## CoRh2Te2 (Ibam)
r2SCAN meta-GGA results
largest spin magnetic moment in an atom-centered sphere: 1.13 Bohr magnetons

## GaSnO2Cl (P21/m)
r²SCAN+rVV10 results
out-of-plane hole effective mass (⊥ ab): 1.2 m_e
mh* along a: 2.2 m_e
mh* (∥ b): 6.5 m_e